vdW-DF2 predicts that the (010) surface of SrAu2SiSe4 (I222) (19.3 Å film) has a theoretical minimum direct band gap of 1.204 eV.

PET-OMAD-S (machine-learned potential) gives V5Ti (#10) an average volume per atom of 13.5 Å³/atom.

DD-r²SCANH predicts that BiTlNaCs (#160) has a theoretical maximum gap around the Fermi energy of 1.063 eV and a theoretical HOMO-LUMO energy gap ΔE_HL of 1.063 eV.

GGA-PBEsol gives TaNbMo2As8 (Pm) a longitudinal sound velocity v_l (polycrystalline) of 5.610 km s⁻¹, a v_t (polycrystal) of 3.269 km s⁻¹ and a Θ_D (elastic) of 418.9 K.

SevenNet-0 (machine-learned potential) predicts that N substituting for O (next to 2 Ti) in Sr3NbTi2O9 (P-3m1) (1 in 27) has a substitution energy of 2.89 eV.

GGA-PBEsol gives a (100)-oriented GaNiRuV surface (#119) (3.8 Å thick film) a WF of 4.73 eV.

GGA-PBEsol gives a (110)-oriented NiPtCo4 surface (#25) (8.2 Å thick film) a WF of 5.24 eV.

HISS gives a (100)-oriented NbRuO4 surface (#113) (9.6 Å thick film) (remark: doubtful) a theoretical E_gap of 0.83 eV.

EAM (force field) predicts that a (110)-oriented AlCo2W surface (#123) (9.6 Å thick film) has an E_surf of 1.95 J/m2.

r2SCAN meta-GGA predicts that Pt2IrLa3 (#12) has a formation energy of -1.11 eV atom⁻¹.

LDA (VWN) predicts that Ga6NiCa (#123) (remark: doubtful: the average over energy may be far from the value at the Fermi level itself, and can even change the other way) has an average DOS within approximately ±0.4 eV of the Fermi level of 0.282 states/eV per atom.

PBEsol+DMFT gives Cu substituting for Fe (site 2 of 2) in MnFe4Ni15 (P4/mmm) (25% Cu) a largest long-lived d-shell local moment in the paramagnetic state of 3.493 μ_B and a largest instantaneous d-electron local moment of 3.660 μ_B.